Simulation summary

- Li₃RhO₄ [Cmmm]: TASK magnetic moment 0.00 μ_B/atom
- NbAg4 [I4/m]: HSE06 hybrid DFT ΔHf 0.39 eV atom⁻¹
- KNaPH [P3m1]: r2SCAN meta-GGA orientationally averaged effective hole mass (harmonic average) 1.081 m0
- Sn3Si2 [R3m]: PBEsol+D3 (remark: doubtful: it includes the strain energy of another functional's geometry) ΔHf 0.13 eV atom⁻¹
- Li2MgCdBiSb [Pmm2], +5.4% shear strain between [001] and [100]: HSE06 hybrid DFT calculated direct band gap 0.822 eV, strain energy 6.526 meV per atom, shear stress σs 1.522 GPa
- ZrSn2S6 [R-3]: r2SCAN+D3(BJ) D_calc 4.136 g cm⁻³, ⟨dNN⟩ 2.568 angstrom, cell parameter a 6.368 angstrom, unit-cell edge length c 17.87 angstrom, avg. NN distance at the S site (3 neighbors) 2.575 angstrom
- tetragonal barium lead oxide, +2% biaxial strain in the (100) plane, other dimensions held: HSE06 hybrid DFT calculated electronic band gap 0.31 eV
- ZrTaPt [P4/nmm]: PET-OMat-S (machine-learned potential) ΔHf -0.49 eV atom⁻¹
- trizirconium tetranitride [R-3m]: AM05 ΔHf -1.79 eV atom⁻¹
- Ag₂CdGeSe₂S₂ [C2]: r2SCAN meta-GGA V/N 24.6 Å^3/atom
- LaPd₄Zn₂ [I4/mmm]: r2SCAN+rVV10 electronic density of states near the Fermi level (within about 0.2 eV) 0.362 states/eV per atom
- GePb₂Si₂C₄Sn [P1]: PET-MAD-S 1.6 (machine-learned potential) V/N 16.3 Å^3/atom
- Si₂Te₃S [Cm]: DFT-LDA V/N 30.8 Å^3/atom
- HfRuIrAl [F-43m]: HSEsol V/N 14.8 Å^3/atom
- CdMg₃Se₄ [Pmm2]: AM05 calculated direct band gap 2.015 eV
- SrInF₅ [P-1]: G0W0+BSE n_BSE(589 nm) 1.451
- LaCuSi [P63/mmc], -1.5% uniaxial strain along [11-20]: r2SCAN meta-GGA lowest zone-centre optic mode frequency (negative when imaginary) 80.65 1/cm
- WC-type ZrSe [P-6m2]: DFT (PBEsol) ω_max(Γ) of the simulation cell 254.2 1/cm
- CsLaTe2 [P63/mmc]: r2SCAN meta-GGA (remark: without LO-TO splitting) highest-frequency Γ mode without LO–TO splitting 154 1/cm
- V₃C₂N [C2/m]: PET-OMAD-S (machine-learned potential) V/N 8.6 Å^3/atom
- Ba3Lu2S6 [I4/mmm]: r2SCAN meta-GGA V/N 29.4 Å^3/atom
- Al₅N₂Sb₂P [Cm]: DFT (PBEsol) ΔHf -0.44 eV atom⁻¹
- SiGe3C4 [Pm]: rSCAN (remark: doubtful: it includes the strain energy of another functional's geometry) ΔHf 0.88 eV atom⁻¹
- scandium orthotantalate [I-4m2]: SCAN ΔHf -3.48 eV atom⁻¹
- Ag₂CuAsTe₄ [I-4]: MACE-MPA-0 (machine-learned potential) (remark: without LO-TO splitting) highest-frequency Γ mode without LO–TO splitting 176 1/cm
- Zr6Zn4InSn [I4/mmm]: rev-vdW-DF2 (remark: doubtful: it includes the strain energy of another functional's geometry) ΔHf -0.30 eV atom⁻¹
- KTlIn₂Cl₄ [P2/m]: SevenNet-0 (machine-learned potential) ΔHf -1.23 eV atom⁻¹
- RuCoPbO₆ [P312], at 4 GPa: DFT (PBEsol) (remark: doubtful) V/N 11.5 Å^3/atom
- Ga₅AlAs₄Sb₂ [Pmm2], on the lattice of Ga5AlP4Sb2: SCAN calculated electronic band gap 0.49 eV
- Zr₄Ag₃In [P4/mmm]: DFT (PBEsol) bulk modulus K 112 GPa
- CdBe₂Zn₂Se₅ [R3m]: DFT (PBEsol) V/N 21.2 Å^3/atom
- Ga₃AlAs₂Sb₂ [P3m1]: HSE06 hybrid DFT ΔHf -0.35 eV atom⁻¹